Simulation summary

Formula; System; Functional; Remark; ¹⁷O isotropic hyperfine coupling constant [MHz]; ¹⁷O hyperfine principal value (smallest in magnitude) [MHz]; Intermediate-magnitude principal value of the ¹⁷O hyperfine tensor [MHz]; Largest-magnitude ¹⁷O A-tensor principal component [MHz]
amorphous Ga-Zn oxide (Ga:Zn = 1:1); "O atom (neighbours Ga at 1.83 Å (which has 4 O), Ga at 1.86 Å (4 O), Zn at 2.09 Å (3 O); 3.44 Å from the defect) at an O vacancy holding one H (charge 0; as H on metal; the missing O was bonded to 1 Ga and 3 Zn; nearest metals Zn at 1.8 Å, Ga at 1.9 Å, Zn at 1.9 Å, Zn at 2.0 Å and Zn at 3.7 Å)"; HSE06 on r2SCAN geometries; "not checked against measurements; a learned potential made the glass; it may ionize in a larger cell; this form is never the stable one in HSE06"; -93.0; -86.0; -86.0; -107
amorphous InGaZnO4; "O atom (neighbours Ga at 1.81 Å (which has 4 O), In at 2.16 Å (6 O), In at 2.26 Å (6 O); 3.22 Å from the defect) at an O vacancy with one H 3.5 Å away (charge 0; as H on metal; the missing O was bonded to 1 In, 1 Ga and 2 Zn; the metals nearest to the vacant site are Zn at 1.6 Å, Ga at 2.1 Å, Zn at 2.2 Å, Zn at 2.2 Å and Zn at 3.6 Å)"; HSE06 on r2SCAN geometries; "not checked against measurements; a learned potential made the glass; this form is never the stable one in HSE06"; -12.8; -2.2; -2.5; -33.7
non-crystalline In–Ga–Zn oxide with [In]:[Ga]:[Zn] = 1:2:1; "O atom (neighbours Ga at 1.84 Å (which has 3 O), Ga at 1.86 Å (4 O), Zn at 2.05 Å (5 O); 2.75 Å from the defect) at an O vacancy holding one H (charge 0; as H on metal; the missing O was bonded to 2 Ga and 1 Zn; nearest metals Ga at 1.7 Å, Ga at 1.9 Å, Zn at 2.6 Å, Ga at 3.0 Å and Ga at 3.2 Å)"; HSE06 on r2SCAN geometries; "not checked against measurements; a learned potential made the glass; it may ionize in a larger cell; this form is never the stable one in HSE06"; -39.9; -29.4; -29.5; -60.9
non-crystalline In-Ga oxide of metal composition In:Ga = 1:2; "O atom (neighbours Ga at 1.82 Å (which has 5 O), Ga at 1.90 Å (5 O), In at 2.14 Å (4 O); 3.18 Å from the defect) at an O vacancy holding one H (charge 0; as H on metal; the missing O was bonded to 1 In and 3 Ga; nearest metals Ga at 1.4 Å, Ga at 2.2 Å, In at 2.3 Å, Ga at 2.7 Å and Ga at 3.3 Å)"; r2SCAN; "not checked against measurements; a learned potential made the glass; it may ionize in a larger cell; this form is never the stable one in HSE06"; -90.0; -79.0; -79.0; -110